{"formula": "wurtzite GaN", "case": "substitutional Sc impurity at the Ga site, defect charge of 0", "xc": "r²SCAN", "4-atom average of the N net atomic charge (Bader) at 2.1 Å from the defect center [e]": -1.67, "q_Bader(N) for one atom 3.2 Å from the defect center [e]": -1.62, "10-atom average of the Ga net atomic charge (Bader) at 3.2 Å from the defect center [e]": 1.61, "2-atom average of the N net atomic charge (Bader) at 3.7 Å from the defect center [e]": -1.62, "q_Bader(Ga) for one atom 5.1 Å from the defect center [e]": 1.61}